Simulation summary

Calculations on the (110) surface plane of FePt2Ni (Pmmm) (slab thickness = 8.6 Å) with DFT-PBEsol yield a workfunction of 5.3 eV.
Calculations on the (001) surface plane of Ni3Cd2Sn2 (C2/m) (slab thickness = 4.9 Å) with optB88-vdW yield a workfunction of 4.3 eV.
With DFT-r2SCAN, we obtain for the (11-20) surface plane of Nb3VN4 (P-6m2) (slab thickness = 7.3 Å) a workfunction of 3.9 eV.
Calculations on the (001) surface plane of HfZr2CN2 (Immm) (slab thickness = 9.8 Å) with revPBE yield a workfunction of 2.4 eV.
Calculations on a 2D form of NbWTe4 (Pmn2_1) (2L) with PBE+D3(BJ) yield a workfunction of 4.7 eV.
Calculations on the (100) surface plane of NbPSe (Immm) (slab thickness = 6.9 Å) with DFT-PBE yield a workfunction of 4.9 eV.
With DFT-PBEsol, we obtain for the (110) surface plane of Fe2Co3Ga (P4/mmm) (slab thickness = 6.0 Å) a workfunction of 4.9 eV.
Calculations on the (100) surface plane of ordered NiGe0.5Si0.5 (P2_1) (slab thickness = 4.7 Å) with DFT-PBE yield a workfunction of 4.5 eV.
With DFT-r2SCAN, we obtain for the (11-20) surface of ScCu2N2Cl (P-6m2) (9.5 Å film) a workfunction of 4.8 eV.
With optB86b-vdW, we obtain for the (010) surface of HfMo (Cmmm) (7.4 Å film) a workfunction of 4.4 eV.
With DFT-PBEsol, we obtain for the (110) surface plane of CuAu-type NaBi (slab thickness = 7.2 Å) a workfunction of 3.8 eV.
Calculations on a (10-10)-oriented film of AlCu (slab thickness ca. 7 Å, Miller indices {211} referred to the underlying cubic lattice) with DFT-PBE yield a workfunction of 4.3 eV.
With DFT (LDA), we obtain for the (001) surface plane of dititanium nitride (Ti2N) (I4_1/amd) (slab thickness = 8.7 Å) a workfunction of 3.8 eV.
Calculations on the (010) surface of VTaNbC3 (Imm2) (4.4 Å film) with DFT-PBE yield a workfunction of 3.5 eV.
Calculations on the (11-20) surface of MoP (P-6m2) (6.4 Å film) with DFT-PBEsol yield a workfunction of 4.6 eV.
With DFT-PBEsol, we obtain for the (110) surface of MgLuYAl (F-43m) (7.6 Å film) a workfunction of 3.8 eV.